First-principles data

Interstitial phosphorus (P<sub>i</sub>) diffusion in OsAl (space group Pm-3m) (P_PH<sub>3</sub> = P_H<sub>2</sub> = 1 bar, hypothetical dilute solution with compound formation suppressed) was studied in PBEsol + harmonic transition-state theory on rescaled r²SCAN geometries and vibrations (remark: not checked against measurements), where its base-10 logarithm of the permeability in atoms per meter per second at 100 °C equals -30.0, its base-10 logarithm of the permeability in atoms per meter per second at 400 °C equals -6.3 and its base-10 logarithm of the permeability in atoms per meter per second at 800 °C equals 4.8. Interstitial phosphorus (P<sub>i</sub>) diffusion in moly disilicide (MoSi<sub>2</sub>) (space group I4/mmm) (P kicks out Si and occupies its site en route, parallel to [001], the direction of fastest transport, in 1 bar P2, dilute-solution approximation, ignoring compound precipitation) was studied in RPBE + harmonic transition-state theory on rescaled r²SCAN geometries and vibrations (remark: not checked against measurements), where its base-10 logarithm of the permeability in atoms per meter per second at 100 °C equals -62.6, its base-10 logarithm of the permeability in atoms per meter per second at 400 °C equals -26.5 and its base-10 logarithm of the permeability in atoms per meter per second at 800 °C equals -9.7. Within r²SCAN+rVV10 + harmonic transition-state theory on rescaled r²SCAN geometries and vibrations, interstitial phosphorus (P<sub>i</sub>) diffusion in gold dialuminide (AuAl<sub>2</sub>) (space group Fm-3m) (resting configuration: P substitutes for Au and expels it, in 1 bar PH<sub>3</sub> + 1 bar H<sub>2</sub>, ideal dilute solution without compound formation) (remark: not checked against measurements; the lowest interstitial has a host atom off its site, which may take a high barrier to reach; in the undisturbed crystal it would dissolve less, bind to vacancies more strongly and perhaps move faster; reaching this path from the most stable site may cost more) is found to have a base-10 logarithm of the permeability in atoms per meter per second at 100 °C of -11.3, a base-10 logarithm of the permeability in atoms per meter per second at 400 °C of 4.4 and a base-10 logarithm of the permeability in atoms per meter per second at 800 °C of 11.8. Within r²SCAN + harmonic transition-state theory, interstitial chlorine (Cl<sub>i</sub>) diffusion in niobium subnitride (Nb<sub>2</sub>N) (space group P-31m) (ground state Cl_N with the N atom pushed out, fast direction lying in (001), p(Cl<sub>2</sub>) = 1 bar, infinite dilution, compound formation suppressed) (remark: not checked against measurements; the lowest interstitial has a host atom off its site, which may take a high barrier to reach; in the undisturbed crystal it would dissolve less, bind to vacancies more strongly and perhaps move faster; the small cell strains the saddle, raising its energy; reaching this path from the most stable site may cost more) is found to have a base-10 logarithm of the permeability in atoms per meter per second at 100 °C of -46.5, a base-10 logarithm of the permeability in atoms per meter per second at 400 °C of -18.3 and a base-10 logarithm of the permeability in atoms per meter per second at 800 °C of -5.2.